Computed values

- vanadium oxydifluoride (space group Imm2): HSE06+D3 net moment 0.25 μB/atom
- chromium tetraphosphide(001) slab (space group C2/c), film thickness 10.6 Å: vdW-DF2 net moment 0.11 μB/atom
- Ni4 Rh5(001) slab (space group I4/mmm), film thickness 5.5 Å: PBEsol net moment 0.24 μB/atom
- Am1 F2 O2 Rb1(112̄0) slab (space group R3̄m), film thickness 6.3 Å: PBEsol net moment 0.67 μB/atom
- Co1 Cu4 Pt2 (space group P1): PBEsol net moment 0.29 μB/atom
- Co4 Fe1 (space group I4/m): PBEsol net moment 1.90 μB/atom; vs measured: Fe0.2Co0.8 (alloy): saturation moment per atom = 1.95 μB
- double perovskite La₂NiTiO₆: optPBE-vdW net moment 0.20 μB/atom
- Al2 Mn1 Pd1(110) slab (space group P4/mmm), film thickness 8.0 Å: PBEsol net moment 0.68 μB/atom
- CaPdMnGe2 (space group I-4m2): PBEsol net moment 0.59 μB/atom
- Mg1 O3 V1(110) slab (space group Cmcm), film thickness 9.3 Å: HSE06 net moment 0.20 μB/atom
- Al5 Co1 Cu1 (space group R3m): r²SCAN net moment 0.13 μB/atom
- Co4 Ni3(0001) slab (space group P6₃/m), film thickness 4.0 Å: HSE06 net moment 1.57 μB/atom